First-principles data

compound  symmetry  system  theory  remark  result
Ti2CN  I4_1/amd, #141  cadmium dopant on a titanium site (Cd_Ti), an ordered alloy  r2SCAN meta-GGA  not checked against measurements  solution energy (against bulk Cd and bulk Ti) 6.63 eV
MoSi2  I4/mmm  interstitial Cd  r2SCAN meta-GGA  not checked against measurements; may not be converged with the cell's size; a lower, disordered structure isn't counted; it pushes an atom of Si off its site  solution energy (against bulk Cd) 7.32 eV
TiAlN2  I41/amd  interstitial Br, most stable site, Br taken from HBr with release of H2  PBEsol on rescaled r2SCAN geometries  not checked against measurements; the small cell strains the interstitial, raising its energy  solution energy (without zero-point energy) 9.86 eV; solution energy (with zero-point energy from r2SCAN) 9.88 eV
CoSi2  Fm-3m, #225  interstitial osmium atom (Os_i)  PBEsol on r2SCAN geometries  not checked against measurements  solution energy (against bulk Os) 0.30 eV
amorphous Hf2Si2O5N2 network  -  one triplet O2 molecule, at one cell's lowest site, centred 2.35 Å from the nearest atom of the undisturbed glass, closest contact O to Hf 2.07 Å  rev-vdW-DF2 on r2SCAN+rVV10 geometries  not checked against measurements; a learned potential made the glass; the search can miss sites where the gas takes an electron or reacts; the gas is partly an ion, which semilocal DFT favours; some of the gas's spin passes to the glass  solution energy (from the free gas, negative if bound) 0.10 eV
interstitial Ag atom in amorphous hydrogenated silicon carbonitride, a-SiCN:H, containing 21 at.% H  -  charge +1, Fermi level at mid-gap, mean over cells' lowest sites  HSE06 on r2SCAN geometries  not checked against measurements; the glass is a bond-switching model; the guest binds to a flaw of the glass in some cells; the glass settled further in some cells  solution energy (against a free Ag atom) -0.94 eV
CoSi  P2_13, #198  interstitial nitrogen atom (N_i), most stable site, N next to 2 Si and 3 Co, N taken from N2 gas  r2SCAN+rVV10 on rescaled r2SCAN geometries  not checked against measurements  solution energy (without zero-point energy) 2.83 eV; solution energy (with zero-point energy from r2SCAN) 2.87 eV
TaN  P-6m2, #187  platinum dopant on a tantalum site (Pt_Ta), rich limits set by the pure elements or spontaneous vacancies, ignoring other compounds  r2SCAN meta-GGA  not checked against measurements  solution energy (Ta-rich, Pt from bulk Pt) 4.93 eV; solution energy (N-rich, Pt from bulk Pt) 2.28 eV
MoC  P-6m2  interstitial Ta  r2SCAN meta-GGA  not checked against measurements; it pushes an atom of Mo off its site  solution energy (against bulk Ta) 8.38 eV
interstitial Ag atom in amorphous hydrogenated silicon carbonitride, a-SiCN:H, containing 39 at.% H  -  charge 0, mean over cells' lowest sites  r2SCAN meta-GGA  not checked against measurements; the glass is a bond-switching model  solution energy (against bulk Ag) 2.16 eV; solution energy (against a free Ag atom) -0.71 eV
interstitial Sn atom in a-SiO2 with an OH:Si ratio of 1:6  -  charge +2, Fermi level at mid-gap, mean over cells' lowest sites  HSE06 on r2SCAN geometries  not checked against measurements; the glass is a bond-switching model  solution energy (against a free Sn atom) -1.43 eV
RuSi  Pm-3m  Br trapped at a vacancy of Ru, Br next to 8 Si and 4 Ru, including the vacancy's formation, Br taken from HBr with release of H2, removed Ru referred to the pure element  r2SCAN+rVV10 on rescaled r2SCAN geometries  not checked against measurements  solution energy (without zero-point energy) 8.31 eV; solution energy (with zero-point energy from r2SCAN) 8.31 eV
TaB2  P6/mmm, #191  interstitial silver atom (Ag_i)  r2SCAN meta-GGA  not checked against measurements; the ideal crystal is unstable in this method; it pushes an atom of B off its site  solution energy (against bulk Ag) 9.54 eV
amorphous HfAl2O5 with one added Rh atom  -  charge +2, Fermi level at mid-gap, mean over cells' lowest sites  r2SCAN+rVV10 on r2SCAN geometries  not checked against measurements; a learned potential made the glass; the glass settled further in some cells  solution energy (against bulk Rh) 2.81 eV; solution energy (against a free Rh atom) -2.98 eV
IrSi  Pnma  Cd on Ir's site  PBEsol on r2SCAN geometries  not checked against measurements  solution energy (against bulk Cd and bulk Ir) 1.78 eV
amorphous Y2O3 network  -  one H2 molecule, at one cell's lowest site, centred 1.78 Å from the nearest atom of the undisturbed glass, closest contact H to O 1.99 Å  r2SCAN+rVV10  not checked against measurements; a learned potential made the glass; bonds of the glass change; for the intact gas, which may also react with the glass; counted from a lower form of the glass  solution energy (from the free gas, negative if bound) 0.01 eV; zero-point correction to the solution energy 0.16 eV
NbSi2  P6222  Cu on Si's site, rich limits set by the pure elements or spontaneous vacancies, ignoring other compounds  r2SCAN meta-GGA  not checked against measurements  solution energy (Nb-rich, Cu from bulk Cu) 0.36 eV; solution energy (Si-rich, Cu from bulk Cu) 1.16 eV
NbB2  P6/mmm, #191  titanium dopant on a niobium site (Ti_Nb)  r2SCAN meta-GGA  not checked against measurements; the ideal crystal is unstable in this method  solution energy (against bulk Ti and bulk Nb) -1.22 eV
Ni3Al  Pm-3m, #221  interstitial iodine atom (I_i), most stable site, I taken from HI with release of H2  r2SCAN+rVV10 on rescaled r2SCAN geometries  not checked against measurements; run without spin, though r2SCAN would give the crystal moments; the lowest interstitial has a host atom off its site, which may take a high barrier to reach; in the undisturbed crystal it would dissolve less, bind to vacancies much more strongly and perhaps move faster; the small cell strains the interstitial, raising its energy  solution energy (without zero-point energy) 6.42 eV; solution energy (with zero-point energy from r2SCAN) 6.45 eV
TiAl3  I4/mmm, #139  chromium dopant on a titanium site (Cr_Ti)  PBEsol on r2SCAN geometries  not checked against measurements  solution energy (against bulk Cr and bulk Ti) 1.22 eV
Ta2AlC  P6_3/mmc, #194  nickel dopant on an aluminum site (Ni_Al)  optB86b-vdW on r2SCAN geometries  not checked against measurements  solution energy (against bulk Ni and bulk Al) 0.83 eV
W2C  P-31m  interstitial Rh  r2SCAN meta-GGA  not checked against measurements  solution energy (against bulk Rh) 3.96 eV
TaSi2  P6_222, #180  lanthanum dopant on a silicon site (La_Si), rich limits set by the pure elements or spontaneous vacancies, ignoring other compounds  r2SCAN meta-GGA  not checked against measurements  solution energy (Ta-rich, La from bulk La) 4.57 eV; solution energy (Si-rich, La from bulk La) 5.26 eV
added iridium atom in amorphous SiOₓ at x = 1.5  -  charge +3, Fermi level at mid-gap, mean over cells' lowest sites  PBEsol on r2SCAN geometries  not checked against measurements; the glass is a bond-switching model  solution energy (against bulk Ir) 6.56 eV; solution energy (against a free Ir atom) -1.81 eV